According to rev-vdW-DF2, the reaction MoCp(CO)2(NO)* + O* → MoCp(CO)(NO)* + CO2* on Mo(111) (remark: this method puts whole depositions too far uphill) has an energy change of the surface reaction, each species adsorbed on its own of 0.29 eV.
At the rev-vdW-DF2 level, the surface reaction NH3(ads) + O(ads) → NH2(ads) + OH(ads) on Ru(0001) bearing 11.8 preadsorbed O per nm² (slab cell with a surface area of 1.02 nm²) (remark: not checked against measurements) shows an energy change of the surface reaction, each species adsorbed on its own of 0.93 eV.
At the r2SCAN+rVV10 level, the reaction O-H* + SiMe2(nOct)(NMe2) → O-SiMe2(nOct)* + HNMe2 (SiMe2(nOct)(NMe2) = (dimethylamino)dimethyl(octyl)silane) on amorphous SiO2 with 4.1 OH/nm² (in-plane cell area 2.90 nm²) (remark: not checked against measurements; one patch of a glass that a learned potential made; the slab has a lower form) shows an E(separated products) − E(separated reactants) of -1.10 eV and a ΔE_rxn (separated reactants → separated products, surface annealed) of -1.21 eV.